Within the study of a defect (r2SCAN, along one configuration coordinate), vanadium at the In position in InAlP$_{2}$ (space group P-4m2, No. 115) is found to have a width of the defect's emission band at half its height, at 300 K of 0.20 eV.
Na at the Mg position (NaMg) in Mg$_{3}$CdS$_{4}$ (space group P-43m, No. 215) was studied in the study of a defect (r2SCAN, along one configuration coordinate), where its width of the defect's emission band at half its height, at 300 K equals 0.44 eV and its defect's Huang-Rhys factor equals 20.1.
Within the study of a defect (r2SCAN, along one configuration coordinate), Ni at the Ga position (NiGa) in Ag$_{2}$Ga$_{2}$SeS$_{3}$ (space group C2, No. 5) is found to have a width of the defect's emission band at half its height, at 300 K of 0.26 eV and a defect's Huang-Rhys factor of 7.8.
Within the study of a defect (r2SCAN, along one configuration coordinate), Mn at the Ti position (MnTi) in Pb$_{4}$TiO$_{6}$ (space group Cc, No. 9) is found to have a width of the defect's emission band at half its height, at 300 K of 0.72 eV and a defect's Huang-Rhys factor of 22.8.
Y at the Nb position (YNb) in Nb$_{2}$MoO$_{8}$ (space group P1, No. 1) was studied in the study of a defect (r2SCAN, along one configuration coordinate), where its width of the defect's emission band at half its height, at 300 K equals 0.73 eV and its defect's Huang-Rhys factor equals 22.8.
Within the study of a defect (r2SCAN, along one configuration coordinate), Cs at the Ba position (CsBa) in BaGa(BO$_{3}$)F$_{2}$ (space group P6$_{3}$/m, No. 176) is found to have a width of the defect's emission band at half its height, at 300 K of 0.84 eV and a defect's Huang-Rhys factor of 17.7.
Si at the N position (SiN) in h-BN (space group P6$_{3}$/mmc, No. 194) was studied in the study of a defect (r2SCAN+rVV10, along one configuration coordinate), where its width of the defect's emission band at half its height, at 300 K equals 0.57 eV and its defect's Huang-Rhys factor equals 5.6.
Within the study of a defect (r2SCAN, along one configuration coordinate), Be on Si's site in alpha-Si3N4 (space group P31c) is found to have a width of the defect's emission band at half its height, at 300 K of 0.61 eV and a defect's Huang-Rhys factor of 6.6.